[HSE06 hybrid DFT] periclase (magnesium monoxide), Mg-site Co, charge 0, spin 3/2, about D2h symmetry: N↑ − N↓ summed over all Co atoms = 2.72 electrons, N↑ − N↓ summed over all Mg atoms = 0.01 electrons, N↑ − N↓ summed over all O atoms = 0.27 electrons